First-principles data

| Compound | Symmetry | Case | Theory | ε⊥ (normal to the (10-10) plane) [%] |
|---|---|---|---|---|
| Ga3In2As2Sb3 | R3m | (10-10) plane strained biaxially by +1% | r2SCAN | -0.714 |
| GeSb2Se2Te2 | R-3m | +1% biaxial strain in the (10-10) plane | r2SCAN | -0.793 |
| ZnMgSSe | R3m | (10-10) plane strained biaxially by +3% | r2SCAN | -2.555 |
| Mg2Cd3S5 | R-3m | -2% biaxial strain in the (10-10) plane | r2SCAN | 1.513 |
| calcite (CaCO3) | - | (10-10) plane strained biaxially by +0.75% | r2SCAN | -0.707 |
| beryllium mercury zinc telluride (BeHg2ZnTe4) | R3m | (10-10) plane strained biaxially by +1.2% | r2SCAN | -1.083 |
| Al2In3AsSb4 | R3m | (10-10) plane strained biaxially by +1% | PBEsol | -0.798 |
| ZnCdSeTe | R3m | (10-10) plane strained biaxially by +0.8% | r2SCAN | -0.716 |